At the PBE level, As3 Ga2 In1 (P3m1) shows a volume per atom of 26 A^3/atom.
At the PET-OMAD-S+D3(BJ) (machine-learned potential) level, Zn3Se2S (Imm2) shows a volume per atom of 21 A^3/atom.
According to PBEsol, In1 O4 Sc1 Zn1 (R3m) has a volume per atom of 13 A^3/atom.
According to MACE-MPA-0 (machine-learned potential), Gd1 Li1 (Pm-3m) has a volume per atom of 26 A^3/atom.
At the PET-OMat-S+D3(BJ) (machine-learned potential) level, Al1 As1 Ga1 In1 Sb2 (Pm) shows a volume per atom of 29 A^3/atom.
At the PBEsol level, Nb1 O4 Ti1 (Pmn2_1) shows a volume per atom of 11 A^3/atom.
According to PET-MAD-S 1.6 (machine-learned potential), Al2 Ga1 Rh3 Th3 (Amm2) has a volume per atom of 21 A^3/atom.
According to PET-OMAD-S+D3(BJ) (machine-learned potential), ordered InTe0.5Se0.5 (R3m) has a volume per atom of 30 A^3/atom.